{"formula": "In3Ga4As3Sb4", "sg": "R3m, no. 160", "xc": "PET-OMAD-S (machine-learned potential)", "E_f [eV/atom]": -0.14}
{"formula": "W3O5Se4", "sg": "Amm2, no. 38", "xc": "optB88-vdW", "E_f [eV/atom]": -1.19}
{"formula": "In2Ga2SSe3", "sg": "P3m1, no. 156", "xc": "PBEsol", "remark": "doubtful: it includes the strain energy of another functional's geometry", "E_f [eV/atom]": -0.52}
{"formula": "In2GaNAs2", "sg": "Imm2, no. 44", "xc": "SevenNet-0 (machine-learned potential)", "E_f [eV/atom]": -0.02}
{"formula": "Au3Mg", "sg": "Pm-3m, no. 221", "xc": "r2SCAN", "E_f [eV/atom]": -0.40}
{"formula": "WRh", "sg": "P4/mmm, no. 123", "xc": "RPBE", "E_f [eV/atom]": -0.15}
{"formula": "Ge2SbGaTe5", "sg": "P3m1", "xc": "rev-vdW-DF2", "E_f [eV/atom]": -0.12}
{"formula": "HfTaGeO6", "sg": "Imm2, no. 44", "xc": "SevenNet-0 (machine-learned potential)", "E_f [eV/atom]": -2.44}